{"compound": "C6H28N6S6Pb2", "space_group": "No. 2", "method": "PBEsol+D3", "remark": "doubtful: it includes the strain energy of another functional's geometry", "formation energy from the elements [eV atom⁻¹]": -0.3}
{"compound": "WHf4Se5Te5", "space_group": "No. 156", "method": "r²SCAN+rVV10", "formation energy from the elements [eV atom⁻¹]": -1.0}
{"compound": "HfCs2ClBr5", "space_group": "No. 107", "method": "WC", "formation energy from the elements [eV atom⁻¹]": -1.9}
{"compound": "GeZr3SnO10", "space_group": "No. 160", "method": "MACE-MPA-0 (machine-learned potential)", "formation energy from the elements [eV atom⁻¹]": -2.6}
{"compound": "VIr2HfO8", "space_group": "No. 21", "method": "SCAN", "remark": "doubtful: it includes the strain energy of another functional's geometry", "formation energy from the elements [eV atom⁻¹]": -1.9}
{"compound": "AgPd2Mg", "space_group": "No. 225", "method": "r²SCAN+D3(BJ)", "formation energy from the elements [eV atom⁻¹]": -0.4}
{"compound": "La4Sc2O", "space_group": "I4/mmm", "method": "r²SCAN+D3(BJ)-ATM", "formation energy from the elements [eV atom⁻¹]": -0.6}
{"compound": "In2HfF8", "space_group": "No. 12", "method": "GGA-PBEsol", "formation energy from the elements [eV atom⁻¹]": -2.9}